Simulation summary

According to DFT (r2SCAN), a vacant oxygen site in α-quartz GeO2 (net spin moment: 1 μB for charge +1, 0 μB for charge 0, metastable defect configuration for charge 0) (remark: one charge is never the lowest (negative U); such values missed their lab check) has a relaxation energy (charge +1, from the geometry of charge 0) of 1.23 eV, a Huang Rhys factor (charge +1, from the geometry of charge 0) of 47, an effective phonon energy (charge +1, along the +1/0 configuration coordinate) of 21 meV, a relaxation energy (charge 0, from the geometry of charge +1) of 1.17 eV, a Huang Rhys factor (charge 0, from the geometry of charge +1) of 42 and an effective phonon energy (charge 0, along the +1/0 configuration coordinate) of 22 meV.
According to HISS, a scandium atom occupying an aluminum lattice site in corundum (Al2O3) (μ_tot(q = +1) = 1 μB, μ_tot(q = 0) = 0 μB) (remark: from an extrapolated curve; such values missed their lab check) has a relaxation energy (charge +1, from the geometry of charge 0) of 1.69 eV and a Huang Rhys factor (charge +1, from the geometry of charge 0) of 28.
At the DD-r2SCAN level, a substitutional arsenic dopant next to interstitial chlorine in c-Si (μ_tot(q = +2) = 0 μB, μ_tot(q = +1) = 1 μB) (remark: one charge is never the lowest (negative U); the pair isn't bound at some charges; such values missed their lab check) shows a relaxation energy (charge +2, from the geometry of charge +1) of 0.26 eV, a Huang Rhys factor (charge +2, from the geometry of charge +1) of 10, an effective phonon energy (charge +2, along the +2/+1 configuration coordinate) of 26 meV, a relaxation energy (charge +1, from the geometry of charge +2) of 0.17 eV, a Huang Rhys factor (charge +1, from the geometry of charge +2) of 8.4 and an effective phonon energy (charge +1, along the +2/+1 configuration coordinate) of 20 meV.
According to HISS, an iridium atom occupying a titanium lattice site in rutile (TiO2) (μ_tot(q = -1) = 0 μB, μ_tot(q = -2) = 1 μB) (remark: depends on the cell's size; from an extrapolated curve; such values missed their lab check) has a relaxation energy (charge -2, from the geometry of charge -1) of 1.03 eV and a Huang Rhys factor (charge -2, from the geometry of charge -1) of 16.
At the HISS level, a nitrogen atom occupying an oxygen lattice site in zircon-type ZrSiO4 (μ_tot(q = 0) = 1 μB, μ_tot(q = -1) = 0 μB) (remark: such values missed their lab check) shows a relaxation energy (charge 0, from the geometry of charge -1) of 1.37 eV, a Huang Rhys factor (charge 0, from the geometry of charge -1) of 28, an effective phonon energy (charge 0, along the 0/-1 configuration coordinate) of 43 meV, a relaxation energy (charge -1, from the geometry of charge 0) of 1.34 eV, a Huang Rhys factor (charge -1, from the geometry of charge 0) of 26 and an effective phonon energy (charge -1, along the 0/-1 configuration coordinate) of 46 meV.
According to DD-r2SCAN, a beryllium atom occupying a silicon lattice site in 3C-SiC (#216) (μ_tot(q = 0) = 2 μB, μ_tot(q = -1) = 1 μB) (remark: the spin is unsure; from an extrapolated curve; such values missed their lab check) has a relaxation energy (charge 0, from the geometry of charge -1) of 0.37 eV and a Huang Rhys factor (charge 0, from the geometry of charge -1) of 6.7.
At the DFT (r2SCAN) level, a vacant germanium site next to interstitial hydrogen in zinc-blende SiGe (#216) (chemically ordered alloy, total spin moment of 1 μ_B in the 0 charge state and 0 μ_B in the -1 charge state) (remark: the same atoms are lower as another defect; the spin is unsure; a lower electronic state was found; from an extrapolated curve; such values missed their lab check) shows a relaxation energy (charge 0, from the geometry of charge -1) of 0.25 eV and a Huang Rhys factor (charge 0, from the geometry of charge -1) of 20.
At the hybrid DFT (HSE06) level, a manganese atom occupying a hafnium lattice site in tetragonal HfSiO4 (#141) (μ_tot(q = +2) = 5 μB, μ_tot(q = +1) = 4 μB) (remark: the spin is unsure; such values missed their lab check) shows a relaxation energy (charge +1, from the geometry of charge +2) of 1.68 eV.
According to DD-r2SCAN, a nitrogen atom occupying an oxygen lattice site next to interstitial hydrogen in cubic In2O3 (net spin moment: 1 μB for charge +3, 0 μB for charge +2, metastable defect configuration for charge +2) (remark: it has rearranged away from the named sites; one charge is never the lowest (negative U); the pair isn't bound at some charges; such values missed their lab check) has a relaxation energy (charge +3, from the geometry of charge +2) of 1.34 eV, a Huang Rhys factor (charge +3, from the geometry of charge +2) of 44, an effective phonon energy (charge +3, along the +3/+2 configuration coordinate) of 27 meV, a relaxation energy (charge +2, from the geometry of charge +3) of 1.55 eV, a Huang Rhys factor (charge +2, from the geometry of charge +3) of 45 and an effective phonon energy (charge +2, along the +3/+2 configuration coordinate) of 31 meV.
According to DD-r2SCAN, a hafnium atom occupying a silicon lattice site next to a magnesium atom occupying a silicon lattice site in beta-Si3N4 (μ_tot(q = -1) = 1 μB, μ_tot(q = -2) = 0 μB) (remark: such values missed their lab check) has a relaxation energy (charge -1, from the geometry of charge -2) of 0.85 eV, a Huang Rhys factor (charge -1, from the geometry of charge -2) of 14, an effective phonon energy (charge -1, along the -1/-2 configuration coordinate) of 50 meV, a relaxation energy (charge -2, from the geometry of charge -1) of 0.93 eV, a Huang Rhys factor (charge -2, from the geometry of charge -1) of 15 and an effective phonon energy (charge -2, along the -1/-2 configuration coordinate) of 55 meV.
At the HISS level, a nitrogen atom occupying an oxygen lattice site next to a vacant gallium site in β-Ga2O3 (with the Ga site 4-coordinated by O (⟨d⟩ = 1.84 Å) and the O site 3-coordinated by Ga (⟨d⟩ = 1.87 Å), net spin moment 1 μ_B at q = -1, 0 μ_B at q = -2, q = -1 metastable) (remark: one charge is never the lowest (negative U); such values missed their lab check) shows a relaxation energy (charge -1, from the geometry of charge -2) of 1.75 eV, a Huang Rhys factor (charge -1, from the geometry of charge -2) of 52, an effective phonon energy (charge -1, along the -1/-2 configuration coordinate) of 30 meV, a relaxation energy (charge -2, from the geometry of charge -1) of 1.90 eV, a Huang Rhys factor (charge -2, from the geometry of charge -1) of 49 and an effective phonon energy (charge -2, along the -1/-2 configuration coordinate) of 36 meV.
According to hybrid DFT (HSE06), a sulfur atom occupying an oxygen lattice site next to a tin atom occupying a silicon lattice site in quartz (SiO2) (#154) (net spin moment: 0 μB for charge +2, 1 μB for charge +1, metastable defect configuration for charge +2) (remark: it has rearranged away from the named sites; one charge is never the lowest (negative U); from an extrapolated curve; such values missed their lab check) has a relaxation energy (charge +2, from the geometry of charge +1) of 2.18 eV.